Calculated properties

With PBEsol, we obtain for ordered SrTa0.5Nb0.5NO2 (P4cc) (at 5 gigapascals) a directionally averaged hole effective mass (harmonic mean) of 0.489 mₑ.
With r2SCAN, we obtain for Cd2Pb3Se5 (R-3m) a directionally averaged hole effective mass (harmonic mean) of 0.493 mₑ.
With r2SCAN, we obtain for wurtzite CdS (uniaxial [1-100] strain of +1%, laterally clamped) a directionally averaged hole effective mass (harmonic mean) of 0.455 mₑ, a strain energy per atom of 0.422 meV atom⁻¹ and a uniaxial normal stress (compression negative) of 0.848 GPa. In experiments on unstrained CdS (P63mc), the hole mass is 0.8 m_e (density-of-states).
Calculations on CdI4V (C2/m) with rev-vdW-DF2 (remark: doubtful: the gap is so narrow that the bands may be inverted) yield a directionally averaged hole effective mass (harmonic mean) of 1.768 mₑ.
With GLLB-SC, we obtain for cubic perovskite BaO3Zr (remark: doubtful) a directionally averaged hole effective mass (harmonic mean) of 1.330 mₑ.
With r2SCAN+D3(BJ)-ATM, we obtain for C16H10ZnN4S4 (C2) ((010)-plane biaxial strain: +1%) a directionally averaged hole effective mass (harmonic mean) of 4.286 mₑ, a strain energy per atom of 0.083 meV atom⁻¹ and an average in-plane stress (tensile positive) of 0.122 GPa.
Calculations on HIMnO (Pmc21) ((010)-plane biaxial strain: -1%) with PBEsol yield a directionally averaged hole effective mass (harmonic mean) of 0.513 mₑ, a largest on-site spin moment of 4.363 Bohr magnetons, a strain energy per atom of 0.900 meV atom⁻¹ and an average in-plane stress (tensile positive) of -0.808 GPa.
Calculations on Hg2In3Li3Se8 (P-4) with SCAN yield a directionally averaged hole effective mass (harmonic mean) of 0.394 mₑ.
With LDA, we obtain for CdClI (P21/m) (uniaxial [001] strain of +3.6%, laterally clamped) (remark: doubtful) a directionally averaged hole effective mass (harmonic mean) of 0.726 mₑ.
Calculations on C6H3F3 (C2/c) with mBEEF (remark: doubtful) yield a directionally averaged hole effective mass (harmonic mean) of 6.785 mₑ.
With PBEsol, we obtain for Hg2MgPbTe4 (I-42m) (remark: doubtful: the gap is so narrow that the bands may be inverted) a directionally averaged hole effective mass (harmonic mean) of 0.538 mₑ.
Calculations on CuFSeSr (P4/nmm) with WC yield a directionally averaged hole effective mass (harmonic mean) of 0.609 mₑ.
With EV93, we obtain for C2HgN2 (I-42d) (shear strain of +1.5% between the [110] and [001] directions) a directionally averaged hole effective mass (harmonic mean) of 2.607 mₑ.
Calculations on SSeSnZn (P3m1) ((0001)-plane biaxial strain: +2%) with rev-vdW-DF2 yield a directionally averaged hole effective mass (harmonic mean) of 0.360 mₑ, a strain energy per atom of 5.935 meV atom⁻¹ and an average in-plane stress (tensile positive) of 1.838 GPa.
Calculations on AsRbS3 (Immm) with PBEsol (remark: doubtful) yield a directionally averaged hole effective mass (harmonic mean) of 0.868 mₑ.
With PBEsol, we obtain for ordered Rb0.5K0.5ClF6 (R-3) (+2% biaxial strain in (11-20), no Poisson relaxation) (remark: doubtful) a directionally averaged hole effective mass (harmonic mean) of 5.114 mₑ.
Calculations on C4H6Cl10Si4 (P-1) with LDA yield a directionally averaged hole effective mass (harmonic mean) of 1.912 mₑ.
Calculations on C2N4O4S3 (C2/c) (-3% biaxial strain in (001), no Poisson relaxation) with r2SCAN+D3(BJ) yield a directionally averaged hole effective mass (harmonic mean) of 2.838 mₑ, a strain energy per atom of 2.943 meV atom⁻¹ and an average in-plane stress (tensile positive) of -1.206 GPa.
Calculations on Cs2NaYbCl6 (Fm-3m) (+2.4% biaxial strain in the (001) plane) with rSCAN (remark: doubtful) yield a directionally averaged hole effective mass (harmonic mean) of 1.984 mₑ.
With PBEsol, we obtain for w-AlN (shear strain of +1.12% between the [11-20] and [1-100] directions) a directionally averaged hole effective mass (harmonic mean) of 0.677 mₑ, a strain energy per atom of 0.486 meV atom⁻¹ and a stress in shear of 1.338 GPa.
Calculations on F4INO (I4cm) (at 1 gigapascals) with PBEsol+D3(BJ) (remark: doubtful) yield a directionally averaged hole effective mass (harmonic mean) of 5.359 mₑ.
With mTASK, we obtain for MnNiSe2O8 (P-3m1) (remark: not the ground state; doubtful) a directionally averaged hole effective mass (harmonic mean) of 2.140 mₑ.
With HSE06, we obtain for Cd2N3Ta (C2/m) (uniaxial [100] strain of +0.8%) (remark: doubtful) a directionally averaged hole effective mass (harmonic mean) of 0.657 mₑ.
With TASK, we obtain for ordered Mg0.25Hg0.75S (P-43m) a directionally averaged hole effective mass (harmonic mean) of 0.414 mₑ.
With PBEsol, we obtain for Al2F8Hf (C2/m) (+2% biaxial strain in (010), no Poisson relaxation) a directionally averaged hole effective mass (harmonic mean) of 1.779 mₑ, a strain energy per atom of 4.354 meV atom⁻¹ and an average in-plane stress (tensile positive) of 2.962 GPa.
With r2SCAN+rVV10, we obtain for C10H6B2F4N4 (C2/m) (at 4 gigapascals) (remark: doubtful) a directionally averaged hole effective mass (harmonic mean) of 4.139 mₑ.
With LAK, we obtain for OPb2Se (P4/nmm) a directionally averaged hole effective mass (harmonic mean) of 0.830 mₑ.
Calculations on Cd2Mg6S5Te3 (P3m1) (+1% biaxial strain in the (0001) plane, other dimensions held) with r2SCAN+rVV10 yield a directionally averaged hole effective mass (harmonic mean) of 0.382 mₑ.
With PBEsol, we obtain for NaZnCoH6 (P312) (remark: doubtful) a directionally averaged hole effective mass (harmonic mean) of 1.872 mₑ.
With LDA, we obtain for C3H6N8 (P-1) a directionally averaged hole effective mass (harmonic mean) of 2.708 mₑ.
With vdW-DF2, we obtain for S2Se4SnZr2 (P3m1) a directionally averaged hole effective mass (harmonic mean) of 0.282 mₑ.
With LDA, we obtain for Li3N (P6/mmm) ((0001)-plane biaxial strain: +2.4%) a directionally averaged hole effective mass (harmonic mean) of 1.331 mₑ.